First-principles data

In₅Sb₃Te₃ [Pmm2, orthorhombic] / LDA (remark: without LO-TO splitting) / highest Γ-point phonon frequency 190 cm⁻¹
Zr₃AuZn₂ [P4/mmm, tetragonal] / LDA / heat of formation -0.35 eV per atom
BaCdOTe [P6₃mc, hexagonal] / r2SCAN / average volume per atom 28.5 A^3/atom
Cd3IrAu2 [P4/mmm] / r2SCAN / ρ_0λ along c 11.97 10⁻¹⁶ Ω m²
LaScF₆ [Fm3̄m, cubic] / HSE06 / heat of formation -4.25 eV per atom
ordered GaP₀.₆Sb₀.₄ [R3m, rhombohedral], +3% (112̄0) biaxial strain / PET-OMat-S (machine-learned potential) / average volume per atom 25.4 A^3/atom
NaAgGe₂H₆ [Pm, monoclinic] / PBEsol / calculated band-gap energy 1.81 eV
YSc₂InN₄ [Cmmm, orthorhombic], -0.5% (001) biaxial strain / revTPSS / E_strained − E_unstrained 0.941 meV per atom / average in-plane stress (σ_xx + σ_yy)/2 (tensile > 0) -2.007 GPa
ScInF4 [C2/c] / r2SCAN (remark: doubtful) / m_e* 2.31 m_0
Cu₂CoCrO₄ [C2/m, monoclinic], +1.2% (001) biaxial strain / r2SCAN (remark: doubtful: the run may have ended in a false, metastable or unconverged electronic or spin state) / magnetic moment 0.25 μB per atom
CaTi2Ir3 [P4/mmm] / LDA / density of states within about 0.2 eV of the Fermi energy 0.557 states/eV per atom
SbNTe [P2₁/c, monoclinic], +2% (001) biaxial strain / HSE06+D3(BJ) / calculated min. direct gap 1.308 eV / average in-plane stress (σ_xx + σ_yy)/2 (tensile > 0) 0.123 GPa
RbSiH₂ [C2, monoclinic], +1% (100) biaxial strain / PET-MAD-S 1.6+D3(BJ) (machine-learned potential) / average volume per atom 24.7 A^3/atom
CrRh₄ [I4/mmm, tetragonal] / PBEsol / C33 465.3 GPa / C44 192.5 GPa / Poisson's ratio from the Hill-averaged bulk and shear moduli 0.263 / v_L (polycrystal) 6.569 km/s / transverse acoustic velocity v_T in polycrystalline form 3.728 km/s / Θ_D (elastic) 523.7 K
VRuCo₂ [P4/mmm, tetragonal] / MACE-MPA-0 (machine-learned potential) / minimum optical phonon frequency ω_min at the Γ point (imaginary modes negative) 157.2 cm⁻¹
Pd₂PtSe₆ [R3̄, rhombohedral] / rVV10 / density of states within about 0.4 eV of the Fermi energy 0.407 states/eV per atom / isotropic shear modulus μ (Hill approximation) 25.71 GPa / Young's modulus E in the Hill approximation 67.56 GPa / highest zone-center phonon frequency of the computed cell 210.9 cm⁻¹ / alloy formation enthalpy from the P3̄m1 parent compounds PdSe₂ and PtSe₂ 2.909 meV per atom / Poisson's ratio from the Hill-averaged bulk and shear moduli 0.314